First-principles data

| Formula | Space group | Method | Remark | Highest-frequency Γ mode without LO–TO splitting [1/cm] |
|---|---|---|---|---|
| Al2Ga3P3Sb2 | Imm2, No. 44 | r²SCAN | without LO-TO splitting | 419 |
| Al7As2P5 | R3m, No. 160 | PET-OMat-S (machine-learned potential) | without LO-TO splitting | 461 |